Simulation summary

## Mn grain boundary diffusion along the Σ9 (114)[1-10] symmetric tilt boundary in fcc Cu
DFT-PBEsol results
remark: the same calculation in r2SCAN missed its lab check
energy of substitutional Mn above the most favourable Mn configuration there: 0.00 eV
relative stability of the Mn_Cu–V_Cu pair (energy above the most stable Mn state there): 0.96 eV
relative stability of the Mn interstitial/interstitialcy (energy above the lowest-energy Mn state there): 1.84 eV

## Mn diffusion along the coincidence interface of Cu(111) with O-terminated α-Al2O3(0001), 13:4 surface unit cells, twist angle 13.9°, in-plane strain in Al2O3 of -4.2% and -4.2%
DFT-PBEsol results
remark: the same calculation in r2SCAN missed its lab check; an idealized interface
energy of substitutional Mn above the most favourable Mn configuration there: 0.00 eV